Simulation summary

crystal; symmetry; functional; enthalpy of formation [eV atom⁻¹]
trigonal BAlAsBi; P3m1, no. 156; r2SCAN+rVV10; 0.15